Computed values

PBEsol predicts that the (101̄1) surface of mitrofanovite Pt₃Te₄ (film thickness 3.4 Å) (remark: doubtful: it includes the strain energy of another functional's geometry) has a surface energy of 0.69 J/m2.
PBE predicts that the (1 0 1) surface of phi-AgIn₂ (No. 140) (film thickness 8.9 Å) has a surface energy of 0.43 J/m2.
PBE predicts that the (11-20) surface of RbTlSnF6 (P3m1) (6.2 Å film) has a surface energy of 0.17 J/m2.
PBEsol gives the (112̄0) surface of rhombohedral ordered Mg₀.₅Zn₀.₅O (No. 166) (film thickness 6.0 Å) a surface energy of 1.85 J/m2.
PBE+D3(BJ) predicts that the (112̄0) surface of rhombohedral ordered AlP₀.₆As₀.₄ (No. 160) (film thickness 5.9 Å) (remark: doubtful: it includes the strain energy of another functional's geometry) has a surface energy of 1.09 J/m2.
PBE gives the (001) surface of Sr2FeO4 (I4/mmm) (12.4 Å film) a surface energy of 0.50 J/m2.
PBE gives the (1 1 0) surface of chromatite (CaCrO₄) (film thickness 5.2 Å) (remark: doubtful) a surface energy of 0.38 J/m2.
PBE predicts that the (0 1 0) surface of orthorhombic FeHfSi (No. 62) (film thickness 3.9 Å) (remark: doubtful: it includes the strain energy of another functional's geometry) has a surface energy of 2.64 J/m2.
PBE predicts that the (112̄0) surface of CuPt-ordered In₀.₅Al₀.₅P (film thickness 6.1 Å) has a surface energy of 0.73 J/m2.
LDA predicts that the (0001) surface of hexagonal Cu₃Sn (No. 194) (film thickness 4.3 Å) (remark: doubtful: it includes the strain energy of another functional's geometry) has a surface energy of 1.29 J/m2.
PET-OMat-S (machine-learned potential) predicts that the (1 1 0) surface of galena (PbS) (No. 225) (film thickness 10.6 Å) has a surface energy of 0.47 J/m2.
PET-MAD-S 1.6 (machine-learned potential) gives the (001) surface of rock-salt ScSb (Fm-3m) (14.7 Å film) a surface energy of 0.59 J/m2.